DFT (PBE) gives CsLiCoF4 (space group P4/mmm, no. 123) a cell volume per atom of 17.0 Å³ per atom. r2SCAN meta-GGA gives ordered ScSbSe1.5Te1.5 (space group R3m, no. 160) (remark: doubtful: it includes the strain energy of another functional's geometry) an enthalpy of formation of -0.94 eV atom⁻¹. PET-OMAD-S+D3(BJ) (machine-learned potential) gives ordered Sr0.75Ca0.25Se (space group Cmmm, no. 65) (-2.4% biaxial strain in the (001) plane) a cell volume per atom of 26.6 Å³ per atom. WC predicts that a freestanding sheet of WSSe (remark: doubtful) has an electron affinity χ of 3.30 eV.